Calculated properties

- monoclinic CuCmS₂ (P2₁/c): r2SCAN shifted to the HSE06 gap n (E ∥ a, λ = 589 nm) 3.13, refractive index along the b axis at 589 nm 3.29, refractive index n for 589 nm light polarised normal to (001) 3.32
- orthorhombic TlUWO₆ (Imma): r2SCAN+U shifted to the HSE06 gap n (E ∥ a, λ = 589 nm) 2.22, refractive index along the b axis at 589 nm 2.23, refractive index n in the crystallographic c direction at λ = 589 nm 2.25
- orthorhombic B₃N₃H₃Br₃ (Pnma): r2SCAN+rVV10 shifted to the HSE06 gap n (E ∥ a, λ = 589 nm) 1.76, refractive index along the b axis at 589 nm 1.81, refractive index n in the crystallographic c direction at λ = 589 nm 1.66
- monoclinic Sb₂O₂(Se₂O₅)(SeO₃)₂ (Pc): r2SCAN shifted to the HSE06 gap principal index of refraction at λ = 589 nm with vibration direction 8° from c 1.97, refractive index along the b axis at 589 nm 1.97, n (λ = 589 nm, E nearly ⊥ bc) 2.04
- monoclinic Na₄Pd(PO₄)₂ (C2/m): r2SCAN shifted to the HSE06 gap principal index of refraction at λ = 589 nm with vibration direction 43° from c 1.59, refractive index n at 11° from [010] (λ = 589 nm) 1.59, principal refractive index at 589 nm (46° from a) 1.81
- trigonal CsCu₃S₂ (P3̄m1): r2SCAN+rVV10 shifted to the HSE06 gap n⊥c (λ = 589 nm) 2.54, refractive index n in the crystallographic c direction at λ = 589 nm 2.10
- monoclinic C₈H₁₃I₂NO (P2₁): r2SCAN+rVV10 shifted to the HSE06 gap refractive index along the b axis at 589 nm 1.67, principal refractive index at 589 nm (35° from a) 1.77, principal index of refraction at λ = 589 nm with vibration direction 41° from c 2.01
- orthorhombic AsS (arsenic(II) sulfide) (P2₁2₁2₁): r2SCAN+rVV10 shifted to the HSE06 gap n (E ∥ a, λ = 589 nm) 2.97, refractive index along the b axis at 589 nm 2.86, refractive index n in the crystallographic c direction at λ = 589 nm 2.52; vs measured: AsS (realgar, P21/c): refractive index 2.684 (at 589 nm, biaxial crystal), refractive index 2.6 (at 589 nm, single listed index)
- monoclinic SrGe₂F₆ (C2/m): r2SCAN+rVV10 shifted to the HSE06 gap refractive index n in the crystallographic c direction at λ = 589 nm 1.59, refractive index along the b axis at 589 nm 1.65, index of refraction for 589 nm light polarized perpendicular to the bc-plane 1.76
- rhombohedral Cr₂Te₂Se (R3̄m): r2SCAN+rVV10 shifted to the HSE06 gap n⊥c (λ = 589 nm) 4.78, refractive index n in the crystallographic c direction at λ = 589 nm 3.82
- monoclinic GdMnCl₆ (C2): r2SCAN+U+rVV10 shifted to the HSE06 gap principal index of refraction at λ = 589 nm with vibration direction 45° from c 1.87, refractive index along the b axis at 589 nm 1.90, principal refractive index at 589 nm (26° from a) 2.18
- tetragonal TlICl (I4/mmm): r2SCAN shifted to the HSE06 gap with spin–orbit coupling n⊥c (λ = 589 nm) 2.10, refractive index n in the crystallographic c direction at λ = 589 nm 3.22